Calculated properties

Holes in SrYAgSe2S (Cmcm) was studied in HSE06 with spin–orbit coupling, where its (PF/τ)_max (300 K) equals 5.8 ×10¹⁰ W/(m K² s), its (PF/τ)_max (600 K) equals 18 ×10¹⁰ W/(m K² s) and its (PF/τ)_max (900 K) equals 33 ×10¹⁰ W/(m K² s).

PdS2O8 (C2/m) was studied in r2SCAN+rVV10 and r2SCAN, where its frequency of the strongest IR mode equals 967 cm-1, its infrared intensity IIR of the strongest IR-active phonon equals 2936 km/mol, its total integrated IR intensity equals 7945 km/mol and its maximum polar LO phonon wavenumber equals 1349 cm-1.

LaSeF (P63/mmc) was studied in r²SCAN, where its dimensionless Fröhlich coupling strength for electrons equals 1.69, its electron polaron binding energy equals 55 meV, its m*_pol (electron) equals 0.62 m₀, its Frohlich coupling strength for holes equals 2.31, its polaron binding energy Ep (holes) equals 76 meV and its hole polaron effective mass equals 1.7 m₀.

Within r2SCAN+rVV10 and HSE06, Mn3Si2Te6 (P-31c) is found to have a maximum polar LO phonon wavenumber of 367 cm-1.

Within r²SCAN, NaSbP2S6 (P21) (remark: signs depend on the cell's orientation) is found to have an e14 of 0.15 C/m², an e16 of -0.20 C/m², an e21 of -0.25 C/m², an e22 of -0.52 C/m², an e23 of -0.28 C/m² and an e25 of 0.09 C/m².

Within r2SCAN+rVV10, Ba3Se2S (Immm) (evaluated at temperature T = 300 K) is found to have a phononic part of the thermal conductivity for heat flow along the crystallographic a axis of 5.4 W/mK, a lattice thermal conductivity along the b axis of 5.7 W/mK and a c-axis phonon thermal conductivity kph of 5.0 W/mK.

MgMn4O8 (Pc) was studied in r2SCAN+U and HSE06, where its C46 equals -5.1 GPa.

Within HSE06 with spin–orbit coupling, negative charge carriers (e⁻) in RhY2SbO7 (Imma) is found to have a maximum S²σ/τ at 300 K for abs(S) ≥ 100 μV/K of 3.6 ×10¹⁰ W/(m K² s) and a maximum S²σ/τ at 600 K for abs(S) ≥ 100 μV/K of 11 ×10¹⁰ W/(m K² s).